Within MACE-MPA-0 (machine-learned potential), LiNbO2 (P63/mmc, No. 194) (biaxially strained by +0.5% in the (0001) plane) is found to have an E(ε) − E(0) of 0.714 meV per atom and a half-trace of the in-plane stress tensor (compression negative) of 2.270 GPa. Within AM05, C6GeSi3 (Cm, No. 8) (+2% biaxial strain parallel to (001), zero out-of-plane strain) is found to have a mean density of states in a window of roughly ±0.2 eV centred on EF of 0.162 states/eV per atom. Within PET-OMat-S+D3(BJ) (machine-learned potential), YScGa2N4 (I-4) is found to have a V/N of 14 Å3/atom. Within LDA, wurtzite AlN (P63mc) is found to have a theoretical smallest direct gap of 4.369 eV. As measured, it has a band gap of 6.2 eV (2H, 300 K).